Calculated properties

Formula	Space group	System	Theory	Result
the reaction CH3C(O)2CHC(CH)O* + O* → CH3C(O)2CHC(C)O* + OH* on Rh(100)	-	-	harmonic transition-state theory on RPBE//rev-vdW-DF2	log10 of the forward rate constant in s⁻¹ (200 °C, per site at unit coverages) 2.3; log10 of the forward rate constant in s⁻¹ (300 °C, per site at unit coverages) 4.1; log10 of the forward rate constant in s⁻¹ (400 °C, per site at unit coverages) 5.4; log10 of the backward rate constant in s⁻¹ (300 °C, per site at unit coverages) 1.2
rhodium aluminide (RhAl)	No. 221	Rh vacancy diffusion, diffusion of a constituent element	r²SCAN	relaxation volume (in the lowest state) -4.2 Å³; relaxation volume (at the transition state) 2.3 Å³